When an O atom (bonded to 2 Ga and 2 Zn; 3.86 Å from the defect) at an O vacancy holding one H (charge +1; as H on metal; the missing O was bonded to 1 In, 2 Ga and 1 Zn; nearest metals Ga at 1.8 Å, Zn at 2.1 Å, In at 2.3 Å, Ga at 2.3 Å and Ga at 3.4 Å) in InGaZnO4 with an amorphous structure is calculated with LAK on r²SCAN geometries (remark: such values missed their lab check; a learned potential made the glass), the ¹⁷O quadrupolar coupling constant C_Q is -3.53 MHz.